Calculated properties

With r²SCAN, we obtain for antifluorite K2O (Fm-3m) a density ρ of 2.43 g/cc, a decomposition energy ΔEd (compound minus competing phases) of -194 meV atom⁻¹ and a cohesive energy per atom of 2.68 eV per atom. In the lab, it shows a density of 2.32 g/cm³ (cubic, 293 K, listed as specific gravity) and a cohesive energy of 2.72 eV per atom (heats of formation).
Calculations on Cd₁₇La₂ (R-3m) with r²SCAN yield a density ρ of 8.39 g/cc, a decomposition energy ΔEd (compound minus competing phases) of 7 meV atom⁻¹, a cohesive energy per atom of 1.60 eV per atom and a Fermi-level density of states of 0.28 per eV per atom.
Calculations on HfHg₂Cl₆ (I-4) with r2SCAN+rVV10 yield a density ρ of 4.64 g/cc, a decomposition energy ΔEd (compound minus competing phases) of 69 meV atom⁻¹ and a cohesive energy per atom of 3.25 eV per atom.
Calculations on Si₂TeSe₃ (C2) with r²SCAN yield a density ρ of 4.06 g/cc, a decomposition energy ΔEd (compound minus competing phases) of 24 meV atom⁻¹ and a cohesive energy per atom of 3.59 eV per atom.
With r²SCAN, we obtain for In₂Zn₃S₆ (P2/m) a density ρ of 4.23 g/cc, a decomposition energy ΔEd (compound minus competing phases) of 1 meV atom⁻¹ and a cohesive energy per atom of 3.33 eV per atom. In experiments on In2Zn3S6 (hexagonal), the density is 4.23 g/cm³.
Calculations on YRuSi (Pnma) with PBEsol yield a density ρ of 6.92 g/cc and a Fermi-level density of states of 0.80 per eV per atom.
With r²SCAN, we obtain for SnZr₂B₂ (P-6m2) a density ρ of 7.09 g/cc, a decomposition energy ΔEd (compound minus competing phases) of 20 meV atom⁻¹, a cohesive energy per atom of 6.26 eV per atom and a Fermi-level density of states of 0.21 per eV per atom.
With r²SCAN, we obtain for Mg₂CaSb₂ (P-3m1) a density ρ of 3.87 g/cc. Experimentally, it has a density of 3.95 g/cm³ (Al2CaSi2 type, direct density measurement).
Calculations on PdLiH₂ (P4/mmm) with r²SCAN yield a density ρ of 5.41 g/cc, a decomposition energy ΔEd (compound minus competing phases) of 9 meV atom⁻¹, a cohesive energy per atom of 2.97 eV per atom and a Fermi-level density of states of 0.11 per eV per atom.
Calculations on K₂NaB₃F₁₂ (P2₁) with r2SCAN+rVV10 yield a density ρ of 2.30 g/cc, a decomposition energy ΔEd (compound minus competing phases) of 41 meV atom⁻¹ and a cohesive energy per atom of 5.02 eV per atom.
With r2SCAN+rVV10, we obtain for Li6GeSi (P21/m) a density ρ of 2.00 g/cc, a decomposition energy ΔEd (compound minus competing phases) of 41 meV atom⁻¹, a cohesive energy per atom of 2.61 eV per atom and a Fermi-level density of states of 0.15 per eV per atom.
With r²SCAN, we obtain for BeTaB (I4₁md) a density ρ of 11.27 g/cc, a decomposition energy ΔEd (compound minus competing phases) of -85 meV atom⁻¹, a cohesive energy per atom of 6.71 eV per atom and a Fermi-level density of states of 0.04 per eV per atom.